[WC] ordered Ga₀.₅Al₀.₅P₀.₂₅Sb₀.₂₅As₀.₅ (Fmm2): energy of mixing from Ga2Al2PAs3 and Ga2Al2PSb3 in the Fmm2 structure = 7.830 meV/atom